Computed values

wurtzite AlN (space group P63mc), +0.5% uniaxial strain along [0001]; PBEsol; CBM effective mass 0.30 mₑ
AlB3Ga2N6 (space group P3m1); PBE; CBM effective mass 0.61 mₑ
AlN2Y (space group P3m1); PBE; CBM effective mass 0.32 mₑ
ordered In0.5Al0.5N (space group P3m1), ε_biax = +1.5% in the (0001) plane, all other strains zero; r²SCAN+D3(BJ); CBM effective mass 0.17 mₑ
cubic Ba2BiO6Ta (space group Fm-3m), +2% strain applied along the [111] axis; r2SCAN; CBM effective mass 0.71 mₑ
CdO6Sn2Zn (space group R3), biaxially strained by -1.6% in the (0001) plane; PBE; CBM effective mass 0.18 mₑ
TiO2 (titanium dioxide) (space group Pnma), +2.25% shear, axes [100] and [010]; PBEsol (remark: doubtful); CBM effective mass 2.12 mₑ; vs observed: unstrained TiO2 (anatase, I41/amd): electron mass 1 m_e (smallest effective mass, slightly oxygen-deficient)
Cd3Mg3O8Zn2 (space group Pmm2), biaxially strained by -3% in the (001) plane; PBE; CBM effective mass 0.20 mₑ
Al5InN6 (space group Cm), -0.5% strain applied along the [100] axis; PBEsol+D3(BJ); CBM effective mass 0.31 mₑ
Mg4HfTiO8 (space group P2221); PBEsol (remark: doubtful); CBM effective mass 4.57 mₑ
PdTe2 (palladium ditelluride), 2D sheet; WC (remark: doubtful); CBM effective mass 1.29 mₑ
O6Pb2SbSc (space group P4/mmm), ε_biax = +3.6% in the (100) plane, all other strains zero; r2SCAN; CBM effective mass 0.33 mₑ